alpha-Bi₂Se₃ by rev-vdW-DF2 → computed Eg^dir 0.168 eV; vs experimental value: band gap = 0.28 eV (tetradymite type)
SnS₂ (space group Fd3̄m, No. 227), +2.4% shear strain between [001] and [110] by HLE16 → computed Eg^dir 1.864 eV; vs experimental value: unstrained SnS2 (CdI2 type, P-3m1): smallest direct gap = 2.88 eV (single crystal, forbidden direct transitions, optical absorption)
Ca₂UCdO₆ (space group Fm3̄m, No. 225) by mBJ → computed Eg^dir 1.951 eV
C₁₀H₆F₂N₄ (space group P1̄, No. 2) by DD-PBE0 → computed Eg^dir 3.898 eV
SrPbZn₂O₂S₂ (space group P3m1, No. 156), -1.2% uniaxial strain along [11-20] by hybrid DFT (HSE06) → computed Eg^dir 3.391 eV, median energy of optical transitions 7.040 eV
GaAl2P3 (space group Cc), -2% uniaxial strain along [100] by hybrid DFT (HSE06) → computed Eg^dir 2.593 eV, hole conductivity effective mass (directional harmonic mean) 0.321 m0, strain energy Es 3.653 meV/atom, σ_uniaxial (tensile > 0) -2.775 GPa
C₆H₁₆O₄P₂ (space group P1̄, No. 2), at 2 GPa by DFT (LDA) → computed Eg^dir 4.101 eV
GeSb₆S₁₀ (space group R3̄m, No. 166), at 1.5 GPa by B1WC → computed Eg^dir 0.729 eV
KCN (space group R3m, No. 160), at 5 GPa by hybrid DFT (HSE06) → computed Eg^dir 7.301 eV, hole conductivity effective mass (directional harmonic mean) 3.475 m0
NaCdF3 (space group R3c), -2% uniaxial strain along [11-20] by DD-PBE0 → computed Eg^dir 8.331 eV, median energy of optical transitions 18.15 eV
Zn₆STe₅ (space group P3m1, No. 156) by DFT (LDA) → computed Eg^dir 0.475 eV
Ag₃AuHg₂O₈ (space group P1̄, No. 2) by hybrid DFT (HSE06) → computed Eg^dir 2.006 eV